Q: What does r²SCAN+rVV10 give for a surface Ir atom (bonded to 9 Ir, and to Mo of the adsorbate; 0.1 Å above the adsorbate-free surface's top heavy atom) beside the adsorbed product of the step MoCl5 → MoCl4* + Cl* on bare Ir(111) slab (coverage 0.98 per nm²) (remark: the product may have lower forms)?
A: The shortest Ir–Ir bond is 2.67 Å, the length of the longest iridium–iridium bond is 2.84 Å and the d(Ir–Mo_ads) is 2.31 Å.